Calculated properties

compound & space group & case & theory & remark & result \\
\hline
Ti$_2$AlC & No. 194 & interstitial H (H$_{\mathrm{i}}$) diffusion, no tunneling, in the slowest direction, along [001] & r2SCAN + harmonic transition-state theory & not checked against measurements & log10 of the diffusion coefficient in m²/s at 100 °C -32.4; log10 of the diffusion coefficient in m²/s at 400 °C -20.1; log10 of the diffusion coefficient in m²/s at 800 °C -14.5; Arrhenius activation energy E$_a$ of diffusion at 400 °C 2.02 eV; log10 D$_0$ (D$_0$ in m²/s, T = 400 °C) -5.0 \\
monoclinic gallium oxide & - & O-site N (N$_{\mathrm{O}}$), charge -1, at a 4-fold site of O, Cs symmetry, atom: the defect's N, with 4 Ga as neighbours & DFT (r2SCAN) & - & on-site force constant along the stiffest axis (all other atoms fixed) 32.3 eV/Å²; second-largest eigenvalue of the single-atom Hessian (all other atoms frozen) 19.7 eV/Å²; lowest eigenvalue of the single-atom Hessian (all other atoms frozen) 16.8 eV/Å² \\